r²SCAN run on P substituting for Al at the Σ5 (310)[001] symmetric tilt grain boundary in θ-CuAl2, 1.1 solute atoms per nm² (remark: may include another fault beside the boundary) finished: shortest P-Al distance = 2.41 Å, Bader charge of the P solute = -2.08 e, expansion normal to the boundary, relative to the clean one = 0.01 Å